Simulation summary

wolframite indium niobate by PBEsol -> max. Γ phonon freq. (computed cell) 788.9 cm-1
B3PAsSb (space group Cm, #8) by r2SCAN -> shortest Sb–neighbor distance in the first coordination shell 2.213 Å, first-shell Sb bond distance (max.) 2.276 Å